Calculated properties

4H-SiC (space group P63mc), F on C's site next to Si on C's site, 4H polytype, charge +3, on the C site with 4 Si at 1.89 Å; r2SCAN meta-GGA (remark: such values missed their lab check); initial-state ΔE_B(C 1s) w.r.t. perfect crystal (one atom at r = 4.0 Å from defect center, higher-valued of 2 site types at this r): 1.47 eV; ΔE_B(C 1s) w.r.t. perfect bulk (initial-state approx., 1 atom, 4.5 Å from defect center): 1.22 eV
GaAs(110) with all Ga on-top sites singly occupied by OH and all As on-top sites by H, band of the antisymmetric Mo-O stretch of O bonded to Mo (one mode per cell) at the reacting site after the step O-H* + MoO2Cl2 → O-MoO2Cl* + HCl, 1.4 nm² cell; r2SCAN+rVV10 (remark: the product may have lower forms); mean internuclear distance r of the bonds taking part in the stretch: 1.704 angstrom; longitudinal Cartesian force constant between the bonded atoms: 45.5 eV/Å²
a-InGaZnO (In:Ga:Zn = 3:2:1), O atom (neighbours Ga at 1.97 Å (which has 4 O), Zn at 1.99 Å (4 O), In at 2.18 Å (5 O), In at 2.22 Å (6 O); 2.63 Å from the defect) at an O vacancy holding one H (charge +1; as H on metal; the missing O was bonded to 1 In, 1 Ga and 1 Zn; nearest metals Ga at 1.7 Å, In at 2.0 Å, Zn at 3.2 Å, Ga at 3.2 Å and In at 3.7 Å); LAK on r2SCAN geometries (remark: such values missed their lab check; a learned potential made the glass; includes a lasting rearrangement of the glass); ¹⁷O QCC (C_Q): 1.82 MHz; η_Q: 0.61
bulk InF3 (space group R-3c), etch reaction InF3(s) + 3 iPrOH(g) → In(OiPr)3(g) + 3 HF(g); rev-vdW-DF2//r2SCAN+rVV10 (remark: only r2SCAN+rVV10 has a lab check's verdict); ΔE_overall per atom removed: 3.63 eV
amorphous In-Ga-Zn oxide (In:Ga:Zn = 2:1:3), O atom (bonded to 2 In and 2 Zn; to 1 In and 3 Zn without the defect; 3.52 Å from the defect) at an O vacancy holding two H (charge +2; as one H on metal and a hydroxyl; the missing O was bonded to 1 Ga and 3 Zn; nearest metals Zn at 1.9 Å, Zn at 2.0 Å, Zn at 2.3 Å, Ga at 3.1 Å and Zn at 3.4 Å); r2SCAN meta-GGA (remark: not checked against measurements; a learned potential made the glass; without the cell's charged background, about 0.2 eV higher per unit of positive charge; with the core hole its sign may differ); O 1s BE shift (initial state only) vs. mean O BE of the defect-free film: -0.19 eV; initial-state contribution to the O 1s binding energy shift, referenced to the same atom with no defect present: 0.20 eV
monoclinic zirconium oxide (space group P21/c, #14), Ca–Ti complex (CaZr–TiZr), charge -1, spin 1/2, about C1 symmetry, nucleus: O with 1 Ti at 1.86 Å, 1 Zr at 2.14 Å and 1 Ca at 2.56 Å, 2.17 Å from the atom with the most spin; r2SCAN on HSE06 geometries (remark: this charge is never the stable one; in a test radical the isotropic part was over 25% off the all-electron value); ¹⁷O A_iso: -67.4 MHz; axial component of the ¹⁷O hyperfine tensor, (A∥ − A_iso)/2: -60.3 MHz
zinc interstitial near the heterointerface of an amorphous HfO2 film on amorphous InGaZn4O7, 0.5 Å into the amorphous HfO2 from interface 2, bonded to 5 O at charge +2; r2SCAN meta-GGA (remark: one site in one model; shallow levels aren't counted); stable defect charge from VBM to CBM of amorphous InGaZn4O7: 2 e
a-InGaZnO (In:Ga:Zn = 1:1:2), H atom (neighbours Ga at 1.55 Å (which has 3 O), Zn at 2.01 Å (4 O); nearest O at 2.41 and 2.74 Å) at an O vacancy holding one H (charge 0; as H on metal; the missing O was bonded to 2 Ga and 1 Zn; nearest metals Ga at 1.5 Å, Zn at 2.0 Å, In at 3.0 Å, Zn at 3.2 Å and Zn at 3.3 Å); HSE06 on r2SCAN geometries (remark: a learned potential made the glass; this form is never the stable one in HSE06); local s spin magnetization inside the PAW sphere: 0.003 electrons
clean iridium (111) surface, ordered monolayer of the phosphonic acid C2H7O3P (R-PO(OH)2 → RPO3H* + ½ H2, R = ethyl), 3.93 molecules per nm², 1 per cell; rev-vdW-DF2 (remark: this kind of calculation missed its lab check); monolayer thickness (top atom of the uncoated surface to top atom of the molecules, excluding H): 4.5 angstrom
amorphous indium-gallium oxide (1:5 In:Ga), O atom (bonded to 1 In and 2 Ga; 3.36 Å from the defect) at interstitial H (charge -1; as a hydroxyl; nearest metals Ga at 2.5 Å, Ga at 2.5 Å, Ga at 2.6 Å, Ga at 2.6 Å and Ga at 2.9 Å); r2SCAN meta-GGA (remark: not checked against measurements; a learned potential made the glass; metals trap two of the electrons, and in HSE06 such forms are almost never as stable as charge +1; includes a lasting rearrangement of the glass; without the cell's charged background, about 0.2 eV higher per unit of positive charge; with the core hole its sign may differ); O 1s BE shift (initial state only) vs. mean O BE of the defect-free film: 0.24 eV; initial-state contribution to the O 1s binding energy shift, referenced to the same atom with no defect present: -0.14 eV
undercoordinated Si atom with three O neighbours near the interface in model 4 of SiO2 on Si(001), 3.3 Å into the amorphous SiO2 from interface 1, total charge 0, reaction: Si• + HF → Si-F + H; RPBE (remark: one path at one site in one model; not checked against measurements); energy of the separated products relative to the separated reactants: -0.58 eV
Cu substituting for Si at the (011) twin boundary in MnP-type NiSi, 1.51 solute atoms per nm²; LAK + Landauer transport (remark: the same calculation in r2SCAN missed its lab check on pure metals' clean boundaries; the solute hardly binds there; the solute's site lies off the boundary plane; may not be converged); solute contribution to the specific grain boundary resistance: 0.21 fΩ m²; specific resistance: 2.10 fΩ m²; mean electron reflectance: 54.0 %; Landauer conductance per unit area: 0.2574 ×10¹⁵ S/m²
thermal ALD of TiSi2 on Si/Ti-terminated C54-TiSi2(131) (axes a < b < c) from Ti(N(CH3)2)2Cl2, then Si2H6, doses: 10 Pa for 2 s then 100 Pa for 10 s, with 5 s purges; a mean-field microkinetic model on r2SCAN+rVV10//rev-vdW-DF2 (worse than guessing on published processes) (remark: this model missed its lab check; growth from the precursor alone may be false; the model has no sink for the precursor's carbon, so any that stays limits growth; saturation is unsure, as dense layers rebuild the surface; no growth of TiSi2, with solid SiC favoured; that may be false, as this functional puts deposition too far uphill; not yet steady); net growth per cycle of silicon at a deposition temperature of 400 °C: 0.065 atoms/nm²; net growth per cycle of titanium at a deposition temperature of 400 °C: 0.032 atoms/nm²
GaAs (F-43m) with Hg on 1.56% of the Ga sites (3.4×10²⁰ cm⁻³), periodic array of neutral dopants, at the undoped r2SCAN lattice; r2SCAN meta-GGA; mean normal strain (ε_xx + ε_yy + ε_zz)/3 on freeing the cell: 0.110 %; solute lattice expansion coefficient (linear strain per solute number density): 3.22 Å^3
a-InGaZnO (In:Ga:Zn = 3:1:1), O atom (neighbours Ga at 1.84 Å (which has 4 O), Ga at 1.85 Å (3 O), Zn at 1.94 Å (4 O); 5.02 Å from the defect) at an O vacancy holding one H (charge 0; as H on metal; the missing O was bonded to 2 In and 2 Zn; nearest metals Zn at 1.8 Å, In at 2.1 Å, Zn at 2.5 Å, In at 2.5 Å and Zn at 3.7 Å); LAK on r2SCAN geometries (remark: a learned potential made the glass; it may ionize in a larger cell; this form is never the stable one in HSE06); local s spin magnetization inside the PAW sphere: 0.010 electrons; n_p↑ − n_p↓ within the atomic PAW sphere: 0.044 electrons
unfunctionalized (0001) face of hexagonal La2O3, C atom (bonded to O and Mo, and to O of the surface) of intact adsorbed Mo(CO)6, coverage 0.83 per nm²; r2SCAN ΔSCF on r2SCAN+rVV10 geometries (remark: not checked against measurements; a bond of the surface opens; a little less sure, as it converged slowly); C 1s XPS chemical shift vs. C bonded to O and Mo in gaseous molybdenum hexacarbonyl: -2.12 eV; final-state (screening) part of the C 1s shift (relative to C bonded to O and Mo in gaseous hexacarbonylmolybdenum): -1.20 eV
a-InGaZnO (In:Ga:Zn = 1:2:1), In atom (bonded to 5 O; 3.00 Å from the defect) at interstitial H (charge -1; as a hydroxyl; nearest metals Ga at 2.5 Å, Ga at 2.5 Å, Ga at 2.8 Å, In at 2.8 Å and In at 3.0 Å); HSE06 on r2SCAN geometries (remark: such values missed their lab check, which had only other elements; a learned potential made the glass; it may ionize in a larger cell; metals trap two of the electrons, and in HSE06 such forms are almost never as stable as charge +1; includes a lasting rearrangement of the glass); ¹¹⁵In quadrupole coupling C_Q (eQV_zz/h): 237 MHz
α-aluminium oxide, substitutional W impurity at the Al site (WAl), net spin 1 μB at charge -2 and 0 μB at charge -3; HISS (remark: one charge is never the lowest (negative U); one vibration describes it poorly; a lower state was found; such values missed their lab check); electron–phonon coupling strength (Huang–Rhys factor) in charge state -2, from the geometry of charge state -3: 43; effective phonon frequency ħΩ for charge state -2 in the -2/-3 configuration coordinate diagram: 37 meV; electron–phonon coupling strength (Huang–Rhys factor) in charge state -3, from the geometry of charge state -2: 36; effective phonon frequency ħΩ for charge state -3 in the -2/-3 configuration coordinate diagram: 39 meV; spectral width of the emission at T = 0 K (h⁺ capture, initial q = -3): 0.57 eV
zinc-blende aluminium phosphide, substitutional Br impurity at the P site (BrP), with the pure elements as reservoirs; r2SCAN with HSE06 band edges (remark: not checked against measurements); formation energy (E_F = E_g/2): 1.11 eV; favoured charge state with the Fermi energy at the middle of the band gap: 2 e
hydroxylated cubic bixbyite In2O3(111) (3.4 bridging OH/nm²), surface In atom (bonded to 5 O; 1.5 Å below the adsorbate-free surface's top heavy atom) beside the adsorbed product of the step O-GaEt2* + H2O → O-GaEt(OH)* + C2H6 (earlier: GaEt3 binds at O-H and loses Et as C2H6), coverage 0.56 per nm²; r2SCAN+rVV10 (remark: the product may have lower forms); shortest In-O bond distance: 2.09 angstrom; longest In–O bond: 2.28 angstrom
Al0.25Ga0.75N/GaN(0001) with the Al0.25Ga0.75N coherently strained to the substrate, Ga atom (bonded to 3 N at 1.96 to 2.00 Å; 1.9 Å from the defect's centre; 6.1 Å into the Al0.25Ga0.75N from the interface at the N face (000-1) of GaN) at an N vacancy (charge 0; spin moment 1 μB; 6.1 Å into the Al0.25Ga0.75N from the interface at the Ga face (0001) of GaN) in a stack; PBEsol ΔSCF on HSE06 geometries (remark: atoms' shifts narrowly missed their lab check; one small model of the interface; the alloy is an ordered stand-in; the mean of any spin-split line; includes this model's interface dipole); shift in the gallium 2p core-electron binding energy from its mean inside the pristine GaN: -0.20 eV
Ru2Al3 (space group I4/mmm, #139), interstitial Br atom (Br_i), most stable site, Br next to 2 Al and 4 Ru, host Al displaced off the lattice sites; r2SCAN meta-GGA; net Bader charge of bromine: -0.81 e; QTAIM atomic basin volume of Br: 16.1 Å^3
NiSi2(111) (Si-terminated)/WC-type TaN(0001) (Ta-terminated) CSL interface with S in place of Ni, one solute atom per 0.88 nm², matched at 7:12 surface cells, rotated by 10.9°, TaN strained by -1% and -1%; RPBE (remark: the same calculation in r2SCAN missed its lab check; an idealized interface, with no sites tried inside the TaN; the conductor would break within itself first); Rice-Wang change in work of separation per solute atom, solute on the TaN fracture surface (negative if embrittling): -3.29 eV
the reaction Cu(hfac)(vtms)* → Cu(CF3C(O)CC(CF3)O)(vtms)* + H* on Al-terminated θ-CuAl2(001) precovered with 21.9 Cu per nm², 1.83 nm² cell, hfac: hexafluoroacetylacetonate, vtms: vinyltrimethylsilane, SiC5H12; harmonic transition-state theory on RPBE//rev-vdW-DF2 (remark: the surface itself rearranges; the layer rearranges into a lower form than its reference; it may split as it lands; counts from the reactant's rearranged layer; the top may be too high, as its layer is in a higher form than the reactant's; the layer is metastable; may be too fast, as any rise to the separated fragments isn't counted; the reactant is unbound in this method, so this means little); log10 of the forward rate constant in s⁻¹ at 200 °C: -4.4; log10 of the forward rate constant in s⁻¹ at 300 °C: -1.4; log10 of the forward rate constant in s⁻¹ at 400 °C: 0.7